1. barium zinc oxide (BaZn2O3) (No. 71), (1 1 0)-oriented surface: r2SCAN+rVV10 surface energy 1.13 J/m2